First-principles data

Compound & Symmetry & Functional & Static permittivity \\
\hline
BaICl & Pnma & r2SCAN+rVV10 & 8.4 \\